1. cubic TiMoCu in #216: LAK V/N 18.9 Å^3/atom